First-principles data

ωB97M-V/SMD//B3LYP-D4 with no outer waters run on [Ni(C3H10N2)(H2O)4]²⁺ in aqueous solution, octahedral, triplet, ligand bound by 2 amine N; ligand, in any protonation state: 1,3-diaminopropane finished: Ni–ligand Wiberg bond order (amine N donor) = 0.25, smallest WBI between Ni and a coordinated water molecule = 0.14, largest Ni–water Wiberg bond order = 0.15